DFT results

Measurements on BiFeO3 (perovskite) find a saturation moment per atom of 0.01 μB (in a saturating field, 5 K, weak ferromagnetism of canted antiferromagnet, epitaxial film, SQUID magnetometry). PBEsol+SOC predicts that rhombohedral bismuth ferrite (space group #161) (biaxial ε∥ = -2%, (101̄0) plane) has a magnetic moment of 0.0 μB/atom. MS-PBEl predicts that HfNb2Mn3 (space group P4/mmm) has a magnetic moment of 0.0 μB/atom.